Calculated properties

Task: estimate the r2SCAN result for the (10-11) surface of Sc3SiN2 (space group P63/mmc).
Answer: surface energy 1.63 J/m²

Q: What does r2SCAN give for the (30-31) surface of BaMg6Zn4 (space group P-6m2)?
A: The surface energy is 0.84 J/m².

Q: What does r2SCAN give for the (010) surface of monoclinic CuCdGaSe3 (space group Cm)?
A: The surface energy is 0.35 J/m².

Task: estimate the r2SCAN result for the (114) surface of orthorhombic MnFe2B4 (space group Immm).
Answer: surface energy 2.21 J/m²

Q: What does r2SCAN give for the (10-11) surface of Ti3AlC2 (space group P63/mmc)?
A: The surface energy is 2.31 J/m².

Task: estimate the r2SCAN+U result for the (11-1) surface of triclinic Nd8Cr7IrO24 (space group P-1) (remark: may be polar).
Answer: surface energy 1.75 J/m²

Task: estimate the r2SCAN result for the (111) surface of B2 ZrPd.
Answer: surface energy 1.60 J/m²

Task: estimate the r2SCAN result for the (111) surface of monoclinic Ho2Al3Si2 (space group C2/m).
Answer: surface energy 1.24 J/m²